compound  space group  system  functional  remark  electron affinity (EA) [eV]
Ga₄SSeTe₂  Cm  nanosheet, 1-layer-thick film  PBE+D3(BJ)  doubtful  4.04